- O on C's site with added H near the interface of nitrided SiO2 on the polar faces of 4H-SiC, interface 1 of nitrided SiO₂ on Si-face 4H-SiC (0001), 6.8 Å into the 4H-SiC: hybrid DFT (HSE06) (remark: one site in one model) net magnetic moment (spin only) in charge state +2 1 μB, highest Hirshfeld atomic spin density, on Si, q = +2 0.23 μB
- an O vacancy with added H near the interface of HfO2/SiO2 on Si(001) (model 2), 2.6 Å into the amorphous SiO2 from interface 1, the upper (001) face of Si against SiO2: hybrid DFT (HSE06) (remark: one site in one model) net magnetic moment (spin only) in charge state +1 0.00 μB, H–Si bond length, the shortest bond of the H atom, in charge state +1 1.477 Å, intrinsic atomic orbital (IAO) partial charge of H in charge state +1 -0.22 e
- missing As atom with added Cl near the Al₂O₃-on-As-terminated-In₀.₅Ga₀.₅As(001) interface, 1.1 Å below the upper Al₂O₃/As-terminated In₀.₅Ga₀.₅As(001) interface (interface 1), in the In₀.₅Ga₀.₅As: hybrid DFT (HSE06) (remark: one site in one model; its depth differs with its charge) net magnetic moment (spin only) in charge state 0 0.00 μB, Cl–Al bond length, the shortest bond of the Cl atom, in charge state 0 2.122 Å, intrinsic atomic orbital (IAO) partial charge of Cl in charge state 0 -0.29 e